Computed values

- cuprite (Cu2O), H interstitial, in its lowest form at each charge: DFT (r2SCAN) (remark: not checked against measurements) relaxation volume ΔV_rel of the 0 charge state 1.9 Å^3